{"compound": "LiCe2CuO2Te2", "space_group": "P-4m2", "method": "r²SCAN", "sizes of spin moments (with spin-orbit coupling, Ce) [μB]": 0.93}
{"compound": "TiPd2Pt", "space_group": "P4/mmm", "method": "r²SCAN", "mean interband ε2 from 800 to 2500 nm": 29}
{"compound": "MgAgAl", "space_group": "Pnma", "method": "r²SCAN", "absorption of a small sphere in water (400 to 700 nm) [μm²/μm³]": 9.3, "absorption of a small sphere in water (700 to 1350 nm) [μm²/μm³]": 4.7}
{"compound": "Zr2AuAl2", "space_group": "P4/mbm", "method": "r²SCAN", "elastic constant (C11) [GPa]": 225, "elastic constant (C12) [GPa]": 95.7, "elastic constant (C13) [GPa]": 77.0, "elastic constant (C33) [GPa]": 197, "elastic constant (C44) [GPa]": 109, "elastic constant (C66) [GPa]": 87.8}
{"compound": "Mn2Au8In", "space_group": "C2/m", "method": "r²SCAN", "states at the Fermi level per eV per atom of its element (Mn 3d)": 0.26, "states at the Fermi level per eV per atom of its element (Au 5d)": 0.063, "states at the Fermi level per eV per atom of its element (In 5s)": 0.12, "states at the Fermi level per eV per atom of its element (In 5p)": 0.36}
{"compound": "CsEr2Cu3Se5", "space_group": "Cmcm", "method": "r²SCAN", "density [g/cm³]": 6.80}
{"compound": "Ca4Ag2O", "space_group": "I4/mmm", "method": "r²SCAN", "wavelength (dip in reflectance) [nm]": 440, "reflectance (dip in reflectance) [%]": 15}
{"compound": "CaIrAs", "space_group": "I41md", "method": "r²SCAN", "wavelength (dip in reflectance) [nm]": 620, "reflectance (dip in reflectance) [%]": 45}
{"compound": "Sc3NiRh2Sn3", "space_group": "P-62m", "method": "r²SCAN", "volume [Å³ per atom]": 18.1}
{"compound": "Y2MnFeGe2C", "space_group": "Cm", "method": "r²SCAN", "field gradient Vzz (C) [×10²¹ V/m²]": -2.37, "field gradient's asymmetry (C)": 0.33}
{"compound": "Rb3FeF6", "space_group": "Fm-3m", "method": "r2SCAN+U", "largest spin moment within a sphere [μB]": 4.09}
{"compound": "La3Co4Ni2", "space_group": "C2/m", "method": "r²SCAN", "elastic constant (C46) [GPa]": -0.2}